When MoO2Cl2 adsorbed on a full inhibitor layer of (dimethylamino)trimethylsilane (bound by SiMe3(NMe2) + H* → SiC3H9* + C2H7N; 3.1 per nm²), less one molecule per cell, on hydroxylated monoclinic HfO2(-111), with 2.3 terminal OH and 2.3 bridging OH per nm² (1.31 nm² cell) is calculated with transition-state theory on optB88-vdW//r²SCAN+rVV10 (remark: not checked against measurements; the reference layer relaxed to a lower form; with estimated vibrations), the Arrhenius activation energy of molecular desorption (400 °C) is 1.64 eV, the log10 of the rate constant of molecular desorption in s⁻¹ (250 °C) is 1.3, the log10 of the rate constant of molecular desorption in s⁻¹ (400 °C) is 4.8 and the log10 of the rate constant of molecular desorption in s⁻¹ (550 °C) is 7.0.

When the reaction O-[C3H9Si]* + ZrCp(NMe2)3 → O-Zr(C5H5)(NMe2)2* + [C3H9Si]NMe2 (ZrCp(NMe2)3 = (cyclopentadienyl)tris(dimethylamido)zirconium) at a full inhibitor layer of (dimethylamino)trimethylsilane (bound by SiMe3(NMe2) + H* → SiC3H9* + C2H7N; 2.8 per nm²), less one molecule per cell, on amorphous SiO2 with 4.1 OH per nm² (1.45 nm² cell, gas at 10 Pa) is calculated with transition-state theory on r²SCAN+rVV10 (remark: not checked against measurements; a higher saddle may lie on the way; a spectator ligand has slipped on or left its metal; from a constrained structure, not a true saddle; one patch of a glass that a learned potential made; the slab has a lower form; with estimated vibrations), the log10 of the net rate per site in s⁻¹, ignoring competing reactions (150 °C) is -27.7, the log10 of the net rate per site in s⁻¹, ignoring competing reactions (250 °C) is -23.1 and the log10 of the net rate per site in s⁻¹, ignoring competing reactions (350 °C) is -19.9.

We ran rev-vdW-DF2//r²SCAN+rVV10 on the reaction [C6H6N]* + Mo(MeCp)(CO)2(NO) → [C6H6N]Mo(MeCp)(CO)(NO)* + CO (Mo(MeCp)(CO)2(NO) = dicarbonyl(methylcyclopentadienyl)(nitrosyl)molybdenum) at a full inhibitor layer of aniline (bound by aniline → C6H6N* + ½ H2; 4.5 per nm²) on clean TiN(100) (1.78 nm² cell) (remark: not checked against measurements; from a constrained structure, not a true saddle; its electronic state is in doubt) and found that its activation barrier (from the adsorbed state) is 4.54 eV.